optB88-vdW run on orthorhombic BaCaZn2Ge2 (barium calcium zinc germanide) (Imm2, #44) (remark: doubtful: it includes the strain energy of another functional's geometry) finished: mixing enthalpy with respect to P63/mmc BaZnGe and P63/mmc CaZnGe = 33.98 meV/atom